{"compound": "Si3H8 adsorbed on Si/Ti-terminated C54-TiSi2(131) (axes a < b < c)", "method": "rev-vdW-DF2", "remark": "this method missed its lab check", "adsorption energy E_ads (negative = bound) [eV]": -2.23, "E_f (vs. SiH4(g), H2(g)) [eV]": -2.07}
{"compound": "Mo(321) with adsorbed MoOF2", "method": "r2SCAN+rVV10//rev-vdW-DF2", "remark": "the same calculation in rev-vdW-DF2 missed its lab check; some starts fell apart, so it may be short-lived", "adsorption energy E_ads (negative = bound) [eV]": -5.78, "formation energy referenced to solid Mo and gas-phase HF, H2O and H2 [eV]": -4.44}